monoclinic Ga$_3$LuSiGe$_3$O$_{14}$ (C2/m)
functional: PBEsol0
remark: doubtful: it includes the strain energy of another functional's geometry
energy of mixing from Lu4SiGe3O14 and Ga4SiGe3O14 in the R-3m structure: -0.571 meV/atom